First-principles data

Calculations on SrZnAsH (#156) with r²SCAN yield a theoretical band gap of 1.64 eV.
Calculations on MnNb2Rh3 (P4/mmm) with SevenNet-l3i5 (machine-learned potential) (remark: not the ground state; doubtful: it relaxed to a cell whose proportions differ from the given one's by over 8%) yield a formation enthalpy of -0.33 eV atom⁻¹.
With r²SCAN, we obtain for Ba3Ti2S6 (#139) a cell volume per atom of 25.8 Å³ per atom.
With PET-OMAD-S+D3(BJ) (machine-learned potential), we obtain for Zr3TiS8 (#166) (pressurized to 4 GPa) a cell volume per atom of 18.7 Å³ per atom.
With PET-MAD-S 1.6 (machine-learned potential), we obtain for BaAsH (R3m) a c44 of 27.29 GPa, a Hill-averaged Poisson ratio of 0.256, a polycrystalline P-wave velocity of 3.620 km/s, a shear sound speed (polycrystalline) of 2.073 km/s and a Debye temperature from elastic constants of 231.4 K.
With r²SCAN, we obtain for RbAg3Te2 (#164) (+0.8% biaxial strain parallel to (0001)) (remark: without LO-TO splitting) an ω_max(Γ) of 222 cm^-1.
Calculations on WPd2Ag (#123) with MACE-MPA-0 (machine-learned potential) (remark: without LO-TO splitting) yield an ω_max(Γ) of 169 cm^-1.
Calculations on Zr2SbS (#160) with optB86b-vdW yield a formation enthalpy of -1.20 eV atom⁻¹.